We ran HSE12+SOC on a (001) film of AuAg4 (thickness ≈ 10 Å, indexed as {100} in the underlying cubic cell) (remark: doubtful) and found that its work function is 4.01 eV.

When a (10-10) film of Ta2NbP3 (about 10 Å thick ({11-20} on the underlying hexagonal axes), with Mo for the outermost Ta) is calculated with DFT-PBEsol, the work function is 4.33 eV.

We ran hybrid DFT (HSE06) on the (11-20) surface of MgPt2Zn2Ga2 [R-3m] (6.5 Å film) and found that its work function is 4.45 eV.

We ran r2SCAN+rVV10+SOC on Y4CN(110) [Imma] (t_film = 5.0 Å) and found that its work function is 2.71 eV.

When Al (phase not stated) is measured, the work function is 4.2 eV (average over surfaces). When hcp aluminum(10-11) [P63/mmc] (t_film = 15.3 Å) is calculated with HSEsol, the work function is 4.27 eV.

When Ca6Sn2O(111) [Fm-3m] (t_film = 11.2 Å) is calculated with DFT (r2SCAN), the work function is 3.34 eV.

When BaCa2Au2(010) [Cmc21] (t_film = 14.6 Å) is calculated with hybrid DFT (HSE06), the work function is 2.69 eV.

We ran DFT-PBEsol on Fe4Co3(10-11) [R-3m] (t_film = 10.1 Å) and found that its work function is 4.24 eV.

When the (10-10) surface of Ca2Pd6As3 [P-62m] (18.9 Å film) is calculated with r2SCAN+SOC, the work function is 3.74 eV.

When BaTiPt(100) [P4/nmm] (t_film = 11.3 Å) is calculated with MS-PBEl, the work function is 2.61 eV.

We ran DFT (r2SCAN) on Ca3Mg2Ga(100) [Cmmm] (t_film = 8.0 Å) and found that its work function is 3.16 eV.

When CaNiGa2(110) [Cmcm] (t_film = 3.7 Å) is calculated with hybrid DFT (HSE06), the work function is 3.30 eV.

We ran hybrid DFT (HSE06) on a (10-11) film of MgZr2 (thickness of about 14 Å, with substitution of the outermost Mg by Cd) and found that its work function is 3.97 eV.

We ran DFT (r2SCAN) on Zr3GaO(100) [Cmcm] (t_film = 5.2 Å) and found that its work function is 3.33 eV.

We ran hybrid DFT (HSE06) on Ti5WRu6(001) [Immm] (t_film = 12.9 Å) and found that its work function is 4.65 eV.

We ran hybrid DFT (HSE06) on LaIr4B4(001) [P42/n] (t_film = 4.0 Å) and found that its work function is 4.52 eV.